Computed values

an isolated Co adatom on 2 ML of pseudomorphic Mo on Ru(0001) was studied in transition-state theory on r²SCAN+rVV10 (remark: not checked against measurements; functionals disagree on its spin; the added element's arrangement is assumed), where its rate per path of hopping in the second easiest direction (25 °C) equals 1.2e+06 s⁻¹, its rate per path of hopping in the second easiest direction (100 °C) equals 2.2e+07 s⁻¹, its rate per path of hopping in the second easiest direction (250 °C) equals 6e+08 s⁻¹ and its rate per path of hopping in the second easiest direction (400 °C) equals 3.8e+09 s⁻¹. an adsorbed Au monomer on Cu(110) stretched biaxially by 1.5% was studied in transition-state theory on r²SCAN+rVV10 (remark: not checked against measurements), where its rate per path of hopping in the second easiest direction (25 °C) equals 1.6e-08 s⁻¹, its rate per path of hopping in the second easiest direction (100 °C) equals 0.00018 s⁻¹, its rate per path of hopping in the second easiest direction (250 °C) equals 7.1 s⁻¹ and its rate per path of hopping in the second easiest direction (400 °C) equals 2600 s⁻¹. a Sb adatom on Mo(211) was studied in transition-state theory on PBEsol with r²SCAN+rVV10's prefactor (remark: the same calculation in r2SCAN+rVV10 missed its lab check on barriers), where its rate per path of hopping in the second easiest direction (25 °C) equals 1.3e-15 s⁻¹, its rate per path of hopping in the second easiest direction (100 °C) equals 3.7e-10 s⁻¹, its rate per path of hopping in the second easiest direction (250 °C) equals 0.00061 s⁻¹ and its rate per path of hopping in the second easiest direction (400 °C) equals 1.7 s⁻¹. Within transition-state theory on PBEsol with r²SCAN+rVV10's prefactor, a Ga adatom on W(100) (remark: the same calculation in r2SCAN+rVV10 missed its lab check on barriers) is found to have a rate per path of hopping in the second easiest direction (25 °C) of 2.3e-14 s⁻¹, a rate per path of hopping in the second easiest direction (100 °C) of 4.5e-09 s⁻¹, a rate per path of hopping in the second easiest direction (250 °C) of 0.0049 s⁻¹ and a rate per path of hopping in the second easiest direction (400 °C) of 11 s⁻¹.